Computed values

At the DFT-r2SCAN level, a Σ3(112) grain boundary in Cu with O in hole 3, in a 2-fold cell shows an E_seg per defect of -0.87 eV, a grain boundary formation energy of 0.23 J m⁻², an excess volume per unit grain boundary area of 0.453 angstrom and a specific grain boundary resistance of 0.625 fΩ m².
At the r2SCAN (our DFT code, on a learned potential's structure, mesh ang: 32) level, a Σ5(210) grain boundary in Mo with O in hole 1 shows an E_seg per defect of -2.97 eV.
According to DFT-r2SCAN, the Si-doped W Σ3(112) GB (substitution at the open site) has an E_seg per defect of -0.47 eV, an excess volume per unit grain boundary area of 1.11 angstrom and a specific grain boundary resistance of 1.873 fΩ m².
At the LDA (VASP, on a learned potential's structure, mesh ang: 32) level, a (21-30) grain boundary in Ru with O in hole 1 shows an E_seg per defect of -2.42 eV.
At the DFT-r2SCAN level, a Σ9(221) grain boundary in Cu with S for its tight atom shows an E_seg per defect of -0.55 eV, a grain boundary formation energy of 0.41 J m⁻², an excess volume per unit grain boundary area of 1.05 angstrom and a specific grain boundary resistance of 0.696 fΩ m².
At the r2SCAN (VASP, grain ang: 13.5, mesh ang: 32, relaxed ang: 9) level, a Σ27(115) cobalt grain boundary with boron replacing the host atom at the crowded site shows an E_seg per defect of -1.55 eV.
At the DFT-r2SCAN level, a (11-23) grain boundary in Ru with its roomy atom taken out shows an E_seg per defect of -2.20 eV, a grain boundary formation energy of 2.218 J m⁻², an excess volume per unit grain boundary area of 0.325 angstrom and a specific grain boundary resistance of 0.763 fΩ m².
According to DFT-r2SCAN, a Σ5(310) grain boundary in Mo with S at interstitial site 1 (2-fold supercell) has an E_seg per defect of -2.85 eV, an excess volume per unit grain boundary area of 0.561 angstrom and a specific grain boundary resistance of 0.896 fΩ m².
At the DFT-r2SCAN level, a Σ3(111) GB in Ir with Si segregated to the large-volume substitutional site in a 2-fold supercell shows an E_seg per defect of -0.31 eV, an excess volume per unit grain boundary area of 0.994 angstrom and a specific grain boundary resistance of 0.792 fΩ m².
At the DFT-r2SCAN level, a (112̄3) grain boundary in Ru with interstitial S at site 2 and substitutional S at the tight site shows an E_seg per defect of -1.73 eV, a grain boundary formation energy of -0.14 J m⁻², an excess volume per unit grain boundary area of 1.11 angstrom and a specific grain boundary resistance of 0.938 fΩ m².
At the PET-MAD (a learned potential, grain ang: 16, relaxed ang: 11) level, a Σ13(510) boundary in molybdenum with carbon occupying interstice 1 and oxygen replacing the host atom at the loose site shows an E_seg per defect of -1.45 eV, a grain boundary formation energy of -0.16 J m⁻² and an excess volume per unit grain boundary area of 1.44 angstrom.
According to r2SCAN (VASP, cutoff ev: 450, mesh ang: 32), a Σ27(115) cobalt grain boundary with silicon replacing the host atom at the crowded site has an E_seg per defect of -0.27 eV.
At the r2SCAN (our DFT code, on a learned potential's structure, coarse mesh) level, the Cu Σ5(100) twist GB containing a vacancy at the expanded site shows an E_seg per defect of -0.739 eV and a grain boundary formation energy of 1.109 J m⁻².
At the r2SCAN (VASP, on a learned potential's structure, cutoff ev: 450, mesh ang: 32, semicore: True) level, the C-doped Ru (101̄1) grain boundary (dopant at interstitial position 1, cell enlarged 2-fold) shows an E_seg per defect of -0.59 eV.
At the DFT-r2SCAN level, a Ru (101̄1) GB with C and S co-segregated to interstice 3 and the compressed substitutional site respectively shows an E_seg per defect of -0.78 eV and an excess volume per unit grain boundary area of 2.22 angstrom.
At the HSE06 (our DFT code, on a learned potential's structure, coarse mesh) level, a Σ5(210) grain boundary in Cu with C at interstitial site 3 (2-fold supercell) shows an E_seg per defect of -0.85 eV and a grain boundary formation energy of 0.38 J m⁻².